Calculated properties

Compound  Case  Theory  Remark  ¹⁷O QCC (C_Q) [MHz]
low-density amorphous InGaZnO4 (5.24 g/cm³)  O atom (bonded to 2 In and 2 Zn; 3.75 Å from the defect) at an O vacancy (charge +2; the missing O was bonded to 1 In, 1 Ga and 1 Zn; nearest metals In at 2.6 Å, Zn at 2.9 Å and Zn at 3.4 Å)  HSE06 on r2SCAN geometries  such values missed their lab check; a learned potential made the glass; includes a lasting rearrangement of the glass  3.40